r²SCAN+SOC run on GaAu2Mg [#194] (remark: doubtful: it includes the strain energy of another functional's geometry) finished: formation energy = -0.5 eV per atom
r²SCAN run on SnGe3CSi7 [#8] (remark: doubtful: it includes the strain energy of another functional's geometry) finished: formation energy = 0.2 eV per atom
SevenNet-0 (machine-learned potential) run on Pt2Mo5Nb [#115] finished: formation energy = -0.3 eV per atom
LDA run on HfBa2Se4 [#11] finished: formation energy = -1.7 eV per atom
rev-vdW-DF2 run on Sc4Se4TeS [C2/m] finished: formation energy = -1.6 eV per atom
GGA-PBEsol run on In3AuNi2Y3 [#189] finished: formation energy = -0.6 eV per atom
GGA-PBEsol run on IrCr5 [#123] finished: formation energy = 0.0 eV per atom
BLYP run on AgPtZrMg [#216] (remark: doubtful: it includes the strain energy of another functional's geometry) finished: formation energy = -0.6 eV per atom
HSE run on Rh4P4SeS3 [#146] finished: formation energy = -0.9 eV per atom
PET-OMat-S (machine-learned potential) run on Ca3Al2Si2 [Immm] finished: formation energy = -0.4 eV per atom
AM05 run on InZnPd2Pt4Mg8 [#10] (remark: doubtful: it includes the strain energy of another functional's geometry) finished: formation energy = -0.6 eV per atom
LDA run on Ga2InTe3 [#12] (remark: doubtful: it includes the strain energy of another functional's geometry) finished: formation energy = -0.3 eV per atom
r²SCAN+rVV10 run on Ir5CoNb2 [#139] finished: formation energy = -0.5 eV per atom
GGA-PBEsol run on SnPb4Se4Te [#8] (remark: doubtful: it relaxed to a cell whose proportions differ from the given one's by over 8%) finished: formation energy = -0.5 eV per atom
GGA-PBEsol run on Pd4Pt5Ru [#123] finished: formation energy = 0.0 eV per atom
PET-MAD-S 1.6 (machine-learned potential) run on Sn2Sc2Mg [#127] finished: formation energy = -0.6 eV per atom